[DFT-PBE] AlKF4 [#119]: direction-averaged optical dielectric constant = 1.820
[DFT-PBEsol] InSc2YN4 [#119], ε_biax = +1.5% in the (001) plane (remark: doubtful): direction-averaged optical dielectric constant = 10.47, long-wavelength refractive index n∞ averaged over polarisation directions = 3.236
[DFT-PBEsol] greenockite (CdS) (remark: doubtful): direction-averaged optical dielectric constant = 6.285, long-wavelength refractive index n∞ averaged over polarisation directions = 2.507 [expt.: electronic permittivity 5.4 (wurtzite), refractive index 2.506 (wurtzite, at 589 nm, 293 K)]
[DFT-PBE] TiO2 [#137], keeping the HfO2 lattice: direction-averaged optical dielectric constant = 8.743, long-wavelength refractive index n∞ averaged over polarisation directions = 2.957, refractive index difference ne − no = -0.613 [expt.: unstrained TiO2 (anatase, I41/amd): refractive index 2.554 (at 589 nm); unstrained TiO2 (rutile, P42/mnm): electronic permittivity 7.33 (low temperature), size of the birefringence 0.287 (mean value)]
[DFT-PBEsol] InAlN2 [P3m1], +1% biaxial strain in the (0001) plane (remark: doubtful): direction-averaged optical dielectric constant = 6.372
[DFT-PBEsol] Al4PAs3 [#25], ε_biax = +1% in the (001) plane (remark: doubtful): direction-averaged optical dielectric constant = 9.282, long-wavelength refractive index n∞ averaged over polarisation directions = 3.047
[DFT-PBEsol] MgS [#216]: direction-averaged optical dielectric constant = 4.119, long-wavelength refractive index n∞ averaged over polarisation directions = 2.030, refractive index difference ne − no = 0.000 [expt.: MgS (B1, Fm-3m): refractive index 2.271 (at 589 nm); MgS (rock-salt, Fm-3m): electronic permittivity 5.11]
[DFT-r2SCAN] VCa2N3 [#15], at a pressure of 6 GPa: direction-averaged optical dielectric constant = 6.488, long-wavelength refractive index n∞ averaged over polarisation directions = 2.547